[LDA] PbNbO3 (Pm-3m, no. 221): electronic DOS in a window of about ±0.2 eV centered on the Fermi energy = 0.386 states/eV per atom
[r²SCAN] TiGe (P6_3/mmc, no. 194) (remark: doubtful): electronic DOS in a window of about ±0.2 eV centered on the Fermi energy = 0.378 states/eV per atom
[LDA] CdGeAs2 (P3m1, no. 156), at p = 2 GPa: electronic DOS in a window of about ±0.2 eV centered on the Fermi energy = 0.379 states/eV per atom, Fermi velocity averaged over the Fermi surface = 4.076 10⁵ m/s
[PBE+D3(BJ)] 1T-TiTe2: electronic DOS in a window of about ±0.2 eV centered on the Fermi energy = 0.473 states/eV per atom, Fermi velocity averaged over the Fermi surface = 4.579 10⁵ m/s
[SCAN] CuZr (Cm): electronic DOS in a window of about ±0.2 eV centered on the Fermi energy = 0.915 states/eV per atom
[PW91] NbHfO4 (Cmmm, no. 65), at p = 8 GPa: electronic DOS in a window of about ±0.2 eV centered on the Fermi energy = 0.499 states/eV per atom
[LDA] FeNiB2 (Amm2, no. 38): electronic DOS in a window of about ±0.2 eV centered on the Fermi energy = 0.497 states/eV per atom, Fermi velocity averaged over the Fermi surface = 2.314 10⁵ m/s, degree of spin polarisation around E_F = -8.36 %, maximum spin magnetic moment on a single atom = 0.449 μ_B
[PBEsol] TaWCN (P4/mmm, no. 123): electronic DOS in a window of about ±0.2 eV centered on the Fermi energy = 0.507 states/eV per atom, Fermi velocity averaged over the Fermi surface = 6.514 10⁵ m/s